Simulation summary

CoMn2Sn3 (space group Cmmm, orthorhombic) by LDA => atomic volume 17.0 Å3/atom
TaNb3S8 (space group C2/m) by GFN1-xTB (tight binding) => atomic volume 15.4 Å3/atom
AlCu3Ga2 (space group P4/mmm, tetragonal) by PBEsol => atomic volume 13.2 Å3/atom
Bi6Ca4O13 (space group Amm2, orthorhombic), at p = 20 GPa by MACE-MPA-0+D3(BJ) (machine-learned potential) => atomic volume 13.5 Å3/atom